[TM] tetragonal BaAu2AlSn [P4/nmm], under an applied pressure of 0.5 GPa: near-Fermi-level density of states (DOS, window half-width ≈ 0.2 eV) = 0.568 states/eV per atom
[LDA+SOC] tetragonal perovskite SrRuO3 [I4/mcm], under an applied pressure of 1.5 GPa: near-Fermi-level density of states (DOS, window half-width ≈ 0.2 eV) = 0.726 states/eV per atom, highest spin moment of any atom = 0.828 Bohr magnetons, highest atom-resolved orbital moment m_L in absolute value = 0.014 Bohr magnetons; vs lab value: SrRuO3 (perovskite, Pnma) at ambient pressure: ordered moment 1.4 μB (for Ru, neutron diffraction)
[DFT-r2SCAN] hexagonal Co4PtNi [P-6m2]: near-Fermi-level density of states (DOS, window half-width ≈ 0.2 eV) = 0.581 states/eV per atom, near-E_F spin polarization = -51.63 %, G_Hill = 111.5 GPa, Young's modulus (Voigt–Reuss–Hill average) = 287.4 GPa, elastic constant C11 = 405.8 GPa, elastic constant C12 = 159.2 GPa
[DFT-PBEsol] monoclinic Zr2Au4Cd3 [C2/m] (remark: doubtful: it relaxed to a cell whose proportions differ from the given one's by over 8%): near-Fermi-level density of states (DOS, window half-width ≈ 0.2 eV) = 0.432 states/eV per atom
[MS-B86bl] cubic NbFe3 [Pm-3m]: near-Fermi-level density of states (DOS, window half-width ≈ 0.2 eV) = 0.655 states/eV per atom, average v_F = 3.842 10⁵ m/s, near-E_F spin polarization = -36.73 %, highest spin moment of any atom = 1.049 Bohr magnetons
[DFT-PBEsol] tetragonal MgY2Ni4Si3 [P-4m2]: near-Fermi-level density of states (DOS, window half-width ≈ 0.2 eV) = 0.611 states/eV per atom
[DFT-PBEsol] monoclinic ZrNb4N5 [C2/m]: near-Fermi-level density of states (DOS, window half-width ≈ 0.2 eV) = 0.409 states/eV per atom
[DFT (LDA)] ScCrFe2C [P4/mmm]: near-Fermi-level density of states (DOS, window half-width ≈ 0.2 eV) = 1.109 states/eV per atom, near-E_F spin polarization = -29.05 %, highest spin moment of any atom = 1.018 Bohr magnetons
[v2-sregTM] CaMnAsH [P4/nmm], at 10 GPa: near-Fermi-level density of states (DOS, window half-width ≈ 0.2 eV) = 0.323 states/eV per atom, near-E_F spin polarization = -22.81 %, highest spin moment of any atom = 1.853 Bohr magnetons
[DFT (LDA)] rhombohedral V3W2C2N3 [R3m]: near-Fermi-level density of states (DOS, window half-width ≈ 0.2 eV) = 0.614 states/eV per atom
[SOGGA] tetragonal BaAgAl6 [P4/mmm]: near-Fermi-level density of states (DOS, window half-width ≈ 0.2 eV) = 0.286 states/eV per atom
[DFT (LDA)] tetragonal ordered GaTe0.5S0.5 [P4/mmm], under an applied pressure of 4 GPa: near-Fermi-level density of states (DOS, window half-width ≈ 0.2 eV) = 0.337 states/eV per atom, average v_F = 9.081 10⁵ m/s
[DFT-HSE06] tetragonal MgScAl6 [P4/mmm], under biaxial strain of +1% in the (001) plane: near-Fermi-level density of states (DOS, window half-width ≈ 0.2 eV) = 0.315 states/eV per atom
[DFT-PBEsol] WC-type NbN, applied [0001]–[11-20] shear of +1.5%: near-Fermi-level density of states (DOS, window half-width ≈ 0.2 eV) = 0.126 states/eV per atom, E_strained − E_unstrained = 1.755 meV/atom, τ = 3.516 GPa
[rVV10] RuCo3 [P-6m2]: near-Fermi-level density of states (DOS, window half-width ≈ 0.2 eV) = 1.086 states/eV per atom, average v_F = 3.164 10⁵ m/s, near-E_F spin polarization = -21.95 %, highest spin moment of any atom = 1.698 Bohr magnetons, magnetocrystalline anisotropy K per atom (K > 0 for an easy axis) = -0.056 meV/atom, K_MCA (> 0 for an easy axis) = -0.759 MJ/m³
[DFT-HSE06] rhombohedral Cd4GeTe5 [R-3m]: near-Fermi-level density of states (DOS, window half-width ≈ 0.2 eV) = 0.161 states/eV per atom
[AM05] hexagonal CaMnPH [P6_3mc], lattice fixed to that of CaCdPH: near-Fermi-level density of states (DOS, window half-width ≈ 0.2 eV) = 0.422 states/eV per atom, near-E_F spin polarization = -43.22 %, highest spin moment of any atom = 3.218 Bohr magnetons
[AM05] Ti2MoRh [Fm-3m], on the lattice of Ti2MoCo: near-Fermi-level density of states (DOS, window half-width ≈ 0.2 eV) = 0.878 states/eV per atom, average v_F = 3.567 10⁵ m/s
[MS-PBEl] cubic TaPt3 [Fm-3m], lattice fixed to that of TaCu3: near-Fermi-level density of states (DOS, window half-width ≈ 0.2 eV) = 0.610 states/eV per atom, average v_F = 5.219 10⁵ m/s
[optB88-vdW] hexagonal AuPb [P6_3/mmc], lattice fixed to that of AuSn: near-Fermi-level density of states (DOS, window half-width ≈ 0.2 eV) = 0.315 states/eV per atom, average v_F = 12.50 10⁵ m/s, G_Hill = 17.19 GPa, Young's modulus (Voigt–Reuss–Hill average) = 48.51 GPa, elastic constant C11 = 103.3 GPa, elastic constant C12 = 89.23 GPa
[DFT (LDA)] orthorhombic Sr4Ag3Sn [Pmm2]: near-Fermi-level density of states (DOS, window half-width ≈ 0.2 eV) = 0.683 states/eV per atom
[DFT-PBEsol] NbCu3 [Fm-3m]: near-Fermi-level density of states (DOS, window half-width ≈ 0.2 eV) = 0.371 states/eV per atom, average v_F = 4.023 10⁵ m/s, G_Hill = 54.38 GPa, Young's modulus (Voigt–Reuss–Hill average) = 148.4 GPa, Hill-averaged Poisson ratio = 0.365
[mTASK] trigonal RuAg3Co2 [P3m1], lattice fixed to that of RuNi3Co2: near-Fermi-level density of states (DOS, window half-width ≈ 0.2 eV) = 0.558 states/eV per atom, near-E_F spin polarization = -30.44 %, highest spin moment of any atom = 1.894 Bohr magnetons
[DFT-PBEsol] tetragonal AgCu2SbSe4 [I-42m]: near-Fermi-level density of states (DOS, window half-width ≈ 0.2 eV) = 0.223 states/eV per atom, G_Hill = 18.31 GPa, Young's modulus (Voigt–Reuss–Hill average) = 50.17 GPa, elastic constant C11 = 79.24 GPa, elastic constant C12 = 58.62 GPa, elastic constant C13 = 56.35 GPa
[DFT-PBEsol] rhombohedral SrCrF6 [R-3m]: near-Fermi-level density of states (DOS, window half-width ≈ 0.2 eV) = 0.856 states/eV per atom, near-E_F spin polarization = 100 %, G_Hill = 20.50 GPa, Young's modulus (Voigt–Reuss–Hill average) = 55.61 GPa, elastic constant C11 = 88.02 GPa, elastic constant C12 = 59.13 GPa
[TPSS] trigonal Co2NiPt3 [P3m1]: near-Fermi-level density of states (DOS, window half-width ≈ 0.2 eV) = 1.115 states/eV per atom, near-E_F spin polarization = -66.15 %, highest spin moment of any atom = 2.051 Bohr magnetons
[DFT-PBEsol] Au5Cu3 [I4mm]: near-Fermi-level density of states (DOS, window half-width ≈ 0.2 eV) = 0.276 states/eV per atom
[TM] Pd2NiSn [P4/mmm] (remark: doubtful: the average over energy may be far from the value at the Fermi level itself, and can even change the other way): near-Fermi-level density of states (DOS, window half-width ≈ 0.2 eV) = 0.478 states/eV per atom
[DFT (LDA)] Ir3Sn4 [C2/m], -3.6% uniaxial strain along [100]: near-Fermi-level density of states (DOS, window half-width ≈ 0.2 eV) = 0.539 states/eV per atom
[DFT-PBEsol] tetragonal W2Co3Al3 [P4mm], lattice fixed to that of Ti2Co3Al3: near-Fermi-level density of states (DOS, window half-width ≈ 0.2 eV) = 0.835 states/eV per atom
[DFT (LDA)] Sn5SiC4 [R3m] (remark: doubtful: the k-mesh, or the interpolation on it, may be too coarse): near-Fermi-level density of states (DOS, window half-width ≈ 0.2 eV) = 0.353 states/eV per atom
[DFT-r2SCAN] tetragonal Co4Rh [I4/m]: near-Fermi-level density of states (DOS, window half-width ≈ 0.2 eV) = 0.793 states/eV per atom, near-E_F spin polarization = -64.57 %, highest spin moment of any atom = 1.977 Bohr magnetons